Ga4Sb3P (P-43m)
functional: r²SCAN
highest zone-centre vibration of the computed cell: 309.2 cm⁻¹

ordered Si0.875Ge0.125 (P-43m)
functional: PET-MAD-S 1.6 (machine-learned potential)
highest zone-centre vibration of the computed cell: 498.4 cm⁻¹
energy of mixing from Si and Ge in the Fd-3m structure: 0.623 meV/atom

ordered Zr0.5Ti1.5S3O (Amm2)
functional: MACE-MPA-0+D3(BJ) (machine-learned potential)
highest zone-centre vibration of the computed cell: 516.9 cm⁻¹

In2AlAs3 (Cm)
functional: PET-MAD-S 1.6+D3(BJ) (machine-learned potential)
highest zone-centre vibration of the computed cell: 347.8 cm⁻¹

Ta3SiGe4 (P-43m)
functional: PET-OMat-S (machine-learned potential)
highest zone-centre vibration of the computed cell: 305.8 cm⁻¹

Sr6CaLa7 (Pm)
functional: PET-OMAD-S (machine-learned potential)
highest zone-centre vibration of the computed cell: 141.2 cm⁻¹
energy of mixing from Sr3Ca4 and Sr3La4 in the R3m structure: 38.35 meV/atom

TiSi2O6 (C2)
functional: PET-OMat-S (machine-learned potential)
highest zone-centre vibration of the computed cell: 1096 cm⁻¹
energy of mixing from SiO2 and TiO2 in the P3121 structure: 4.308 meV/atom

Rb2ZrF6 (rubidium hexafluorozirconate) (P-3m1)
functional: PET-MAD-S 1.6 (machine-learned potential)
highest zone-centre vibration of the computed cell: 565.3 cm⁻¹

CuAgBr2 (P-4m2)
functional: GFN1-xTB (tight binding)
highest zone-centre vibration of the computed cell: 180.3 cm⁻¹

BaPbTi2O6 (I4mm)
functional: PET-OMat-S+D3(BJ) (machine-learned potential)
highest zone-centre vibration of the computed cell: 783.8 cm⁻¹

ordered Al0.5Ga0.5Sb (P-4m2)
functional: r2SCAN+D3(BJ)
highest zone-centre vibration of the computed cell: 334.8 cm⁻¹
energy of mixing from GaSb and AlSb in the F-43m structure: 4.400 meV/atom

ordered In0.75Ga0.25Sb (P-43m)
functional: rev-vdW-DF2
highest zone-centre vibration of the computed cell: 168.8 cm⁻¹
energy of mixing from InSb and GaSb in the F-43m structure: 9.86 meV/atom